First-principles data

HSE06+SOC run on rhenium phosphide ReP3 (space group Pnma, orthorhombic), hole transport finished: peak thermoelectric power factor per relaxation time at 300 K for a thermopower magnitude of 100 μV/K or more = 2.6 ×10¹⁰ W/(m K² s), peak thermoelectric power factor per relaxation time at 600 K for a thermopower magnitude of 100 μV/K or more = 11 ×10¹⁰ W/(m K² s)
HSE06+SOC run on AgSn2TeS3 (space group R-3m), electrons finished: max. power factor/τ (T = 300 K) = 10 ×10¹⁰ W/(m K² s), max. power factor/τ (T = 600 K) = 26 ×10¹⁰ W/(m K² s), max. power factor/τ (T = 900 K) = 44 ×10¹⁰ W/(m K² s)
HSE06+SOC run on PbSbF7 (space group P-1, triclinic), hole transport finished: max. power factor/τ (T = 300 K) = 5.7 ×10¹⁰ W/(m K² s), max. power factor/τ (T = 600 K) = 8.8 ×10¹⁰ W/(m K² s), max. power factor/τ (T = 900 K) = 12 ×10¹⁰ W/(m K² s)
HSE06+SOC run on Mg3V2O8 (space group R-3m), holes finished: max. power factor/τ (T = 300 K) = 25 ×10¹⁰ W/(m K² s), max. power factor/τ (T = 600 K) = 37 ×10¹⁰ W/(m K² s), max. power factor/τ (T = 900 K) = 43 ×10¹⁰ W/(m K² s)